r²SCAN+rVV10 predicts that single-layer WS2 covered by rhombohedral Al2O3(0001) (remark: an idealized interface; this method failed its lab check) has an inverse interface capacitance with relaxed ions of -0.8 m²/F and an added equivalent oxide thickness with relaxed ions of -0.3 Å. r²SCAN+rVV10 predicts that P63mc AlN(10-10) on Fm-3m Cu(100) (remark: an idealized interface; this method failed its lab check) has an inverse interface capacitance with relaxed ions of -1.5 m²/F and an added equivalent oxide thickness with relaxed ions of -0.5 Å. r²SCAN+rVV10 predicts that hexagonal MoN(10-10) covered by tetragonal ZrO2(001) (remark: an idealized interface; this method failed its lab check) has an inverse interface capacitance with relaxed ions of -1.0 m²/F and an added equivalent oxide thickness with relaxed ions of -0.3 Å. r²SCAN+rVV10 predicts that cubic Ir(100) covered by tetragonal LaOCl(001) (remark: an idealized interface; this method failed its lab check) has an inverse interface capacitance with relaxed ions of -0.5 m²/F and an added equivalent oxide thickness with relaxed ions of -0.2 Å. r²SCAN+rVV10 predicts that P4/nmm LaOF(100) on Pm-3m FeCo(110) (remark: an idealized interface; this method failed its lab check) has an inverse interface capacitance with relaxed ions of 0.2 m²/F and an added equivalent oxide thickness with relaxed ions of 0.1 Å. r²SCAN+rVV10 predicts that Fd-3m MgAl2O4(100) on Fm-3m Ir(100) (remark: an idealized interface; this method failed its lab check) has an inverse interface capacitance with relaxed ions of -1.2 m²/F and an added equivalent oxide thickness with relaxed ions of -0.4 Å. r²SCAN+rVV10 predicts that fcc Cu(100) covered by zircon-type HfSiO4(101) (remark: an idealized interface; this method failed its lab check) has an inverse interface capacitance with relaxed ions of -0.3 m²/F and an added equivalent oxide thickness with relaxed ions of -0.1 Å. r²SCAN+rVV10 predicts that hexagonal Ru(10-10) covered by rhombohedral AlF3(11-20) (remark: an idealized interface; this method failed its lab check) has an inverse interface capacitance with relaxed ions of -7.1 m²/F and an added equivalent oxide thickness with relaxed ions of -2.5 Å. r²SCAN+rVV10 gives P21/c La2SiO5(010) on P63/mmc Ru(0001) (remark: an idealized interface; this method failed its lab check) an inverse interface capacitance with relaxed ions of 0.0 m²/F and an added equivalent oxide thickness with relaxed ions of 0.0 Å. r²SCAN+rVV10 predicts that Fm-3m ZrO2(111) on monolayer WS2 (remark: it rests on a soft mode; an idealized interface; this method failed its lab check) has an inverse interface capacitance with relaxed ions of 9.5 m²/F and an added equivalent oxide thickness with relaxed ions of 3.3 Å. r²SCAN+rVV10 gives fcc Al(100) covered by monoclinic Al2O3(100) (remark: an idealized interface; this method failed its lab check) an inverse interface capacitance with relaxed ions of 2.6 m²/F and an added equivalent oxide thickness with relaxed ions of 0.9 Å. r²SCAN+rVV10 gives bcc Mo(110) covered by trigonal Si3N4(10-10) (remark: an idealized interface; this method failed its lab check) an inverse interface capacitance with relaxed ions of -0.6 m²/F and an added equivalent oxide thickness with relaxed ions of -0.2 Å. r²SCAN+rVV10 gives fcc Ni(100) covered by SiO2(001) (I-42d) (remark: an idealized interface; this method failed its lab check) an inverse interface capacitance with relaxed ions of -2.5 m²/F and an added equivalent oxide thickness with relaxed ions of -0.9 Å. r²SCAN+rVV10 gives fcc Ag(111) covered by hexagonal BN(0001) (remark: an idealized interface; this method failed its lab check) an inverse interface capacitance with relaxed ions of 1.0 m²/F and an added equivalent oxide thickness with relaxed ions of 0.4 Å. r²SCAN+rVV10 gives β-Mo2N(001) covered by orthorhombic SrZrO3(010) (remark: it rests on a soft mode; an idealized interface; this method failed its lab check) an inverse interface capacitance with relaxed ions of -0.4 m²/F and an added equivalent oxide thickness with relaxed ions of -0.1 Å. r²SCAN+rVV10 gives Pnma YAlO3(001) on P42/mnm RuO2(100) (remark: an idealized interface; this method failed its lab check) an inverse interface capacitance with relaxed ions of 1.0 m²/F and an added equivalent oxide thickness with relaxed ions of 0.4 Å.